Within PBEsol, TlTeS (P1) (+2.25% biaxial strain in the (001) plane) is found to have a lowest zone-centre optic mode frequency (negative when imaginary) of 36.02 cm-1.
Within PET-MAD-S 1.6 (machine-learned potential), RuCuGa2 (P4/mmm) is found to have a lowest zone-centre optic mode frequency (negative when imaginary) of 84.49 cm-1.